| Compound | Space group | System | Functional | Result |
|---|---|---|---|---|
| orthorhombic calcium carbonate | No. 62 | +2% [001] uniaxial strain | PBE | effective mass of electrons 1.37 m₀ |
| rhombohedral Pb₃HgMgTe₅ | No. 160 | - | PET-OMat-S (machine-learned potential) | cell volume per atom 32.4 Å3/atom |